Compound	Symmetry	System	Functional	Result
CdZnTe2	P-4m2	+1.6% uniaxial strain along [001]	DFT-PBE	hole eff. mass (directional harmonic avg.) 0.147 mₑ; strain energy per atom 0.740 meV atom⁻¹; uniaxial stress σ (positive in tension) 0.509 GPa
MgGeO2	P4mm	P = 1 GPa	r2SCAN+rVV10	volume 14.1 Å^3/atom